Computed values

antipolar o-Hf0.5Zr0.5O2 (Pbca) with 6.25% Er cation substitution compensated by 1.56% vacancies on the O sublattice, clamped to the polar phase's (001) plane at +2% biaxial strain, in its own lowest orientation, one quasi-random Hf15Zr15Er2O63 cell by r2SCAN+rVV10 → effective coordination number of Er 6.4, mean bond length of Er 2.262 Å, effective coordination number of Hf 6.8, mean bond length of Hf 2.145 Å, effective coordination number of Zr 6.7, mean bond length of Zr 2.158 Å